Computed values

Within DFT (r2SCAN), MgSrAsO4F in C2/c, no. 15 (remark: without LO-TO splitting) is found to have a maximum zone-center phonon frequency (no LO-TO splitting) of 845 cm-1.
Within DFT (r2SCAN), ordered HgS0.4Se0.6 in Imm2, no. 44 (remark: without LO-TO splitting) is found to have a maximum zone-center phonon frequency (no LO-TO splitting) of 262 cm-1.
Within DFT (PBEsol), W2SrBa2O9 in R-3m, no. 166 (+1.12% shear deformation between [1-100] and [0001]) (remark: without LO-TO splitting) is found to have a maximum zone-center phonon frequency (no LO-TO splitting) of 872 cm-1.
TiPtGa in P63/mmc was studied in BEEF-vdW (remark: without LO-TO splitting), where its maximum zone-center phonon frequency (no LO-TO splitting) equals 277 cm-1.
Within SevenNet-0 (machine-learned potential), InCuNi2 in Pmmm, no. 47 (remark: without LO-TO splitting) is found to have a maximum zone-center phonon frequency (no LO-TO splitting) of 228 cm-1.
Within DFT (r2SCAN), AuCuLu10 in I4/mmm, no. 139 (remark: without LO-TO splitting) is found to have a maximum zone-center phonon frequency (no LO-TO splitting) of 118 cm-1.
Within DFT (r2SCAN), ScRbCs2F6 in Fm-3m, no. 225 (with the lattice vectors of Cs2RbAlF6) (remark: without LO-TO splitting) is found to have a maximum zone-center phonon frequency (no LO-TO splitting) of 571 cm-1.
AlZn3 in C2/m, no. 12 ((010) plane strained biaxially by +2%) was studied in SevenNet-0 (machine-learned potential) (remark: without LO-TO splitting), where its maximum zone-center phonon frequency (no LO-TO splitting) equals 187 cm-1.